Formula & Symmetry & Functional & Interband ε2 (0.5 eV) & Interband ε2 (0.75 eV) & Interband ε2 (1 eV) & Interband ε2 (1.25 eV) & Interband ε2 (1.5 eV) & Interband ε2 (2 eV) \\
\hline
Y5PtGa2 & Pbam & r2SCAN & 51 & 41 & 35 & 29 & 22 & 18 \\